DFT results

- 4H-SiC, point defect Mg_Si, 4H polytype, quasicubic silicon site, -2 charge state: DFT (r2SCAN) Mg–C interatomic distance (3 closest C neighbours) 2.07 Å, Mg–C bond-stretching force constant (3 nearest C neighbours) 7.4 eV/Å², Mg–C distance (4th nearest C atom) 2.10 Å, spring constant along the line from magnesium to the 4th closest carbon atom 6.7 eV/Å²